MACE-MPA-0 (machine-learned potential) gives MgPb₃S₂Se₂ in #160 (remark: without LO-TO splitting) a highest optical phonon frequency at Γ of 275 cm-1.
r²SCAN gives Be₂CuAlTe₄ in #121 (at p = 4.5 GPa) a unit-cell parameter a of 5.704 Å, a unit-cell parameter c of 11.50 Å, a calculated density of 5.495 g/cm^3, an average nearest-neighbour interatomic distance of 2.449 Å, a shortest Te–X distance (X in the first shell) of 2.419 Å and a longest Te bond length in the first coordination shell of 2.571 Å.
AM05 gives ScIr3B2 in P6/mmm a density of states within about 0.4 eV of the Fermi energy of 0.425 states/eV per atom.
r²SCAN gives Rh2In3 in P-3m1 (-2.4% uniaxial strain along [0001], other dimensions held) (remark: without LO-TO splitting) a highest optical phonon frequency at Γ of 224 cm-1.
MS-B86bl gives Pt₂B in #58 a computed energy gap of 0.00 eV.
r²SCAN predicts that Hf₂NiSi₂ in #71 (using the Hf₂PdSi₂ cell parameters) has a density of states within about 0.2 eV of the Fermi energy of 0.659 states/eV per atom.
AK13 predicts that Mg2SnGeN4 in I-4 has a computed smallest valence-to-conduction band gap at the same k-point of 2.734 eV.
GGA-PBEsol predicts that Ir₄Ni in #166 (-2% equibiaxial strain in (0001)) has a computed energy gap of 0.00 eV.
SevenNet-0 (machine-learned potential) predicts that BaHfAs₂ in #166 has a shear modulus (VRH average) of 23.21 GPa, a VRH Young's modulus of 61.41 GPa, a second-order elastic constant C11 of 82.23 GPa, a second-order elastic constant C12 of 36.49 GPa, a second-order elastic constant C13 of 48.05 GPa and a second-order elastic constant C33 of 96.61 GPa.
r²SCAN gives HfZrCoNi in #38 (+1% equibiaxial strain in (001)) a volume per atom of 16.1 A^3/atom.
optB88-vdW predicts that MgSrCu₂ in #194 has a density of states within about 0.2 eV of the Fermi energy of 0.458 states/eV per atom.
LDA (VWN) gives ZrNbV₄ in #216 a density of states within about 0.2 eV of the Fermi energy of 1.767 states/eV per atom.
r²SCAN gives La₂YAlO₆ in #148 a computed energy gap of 4.80 eV.
MACE-MPA-0 (machine-learned potential) predicts that PtZn₂Cu₄ in #139 (remark: without LO-TO splitting) has a highest optical phonon frequency at Γ of 250 cm-1.
optB88-vdW gives Bi₂Ir in #225 (remark: without LO-TO splitting) a highest optical phonon frequency at Γ of 117 cm-1.
GGA-PBEsol predicts that HfTi₅N₆ in #187 has a room-temperature resistivity of 17.6 μΩ-cm.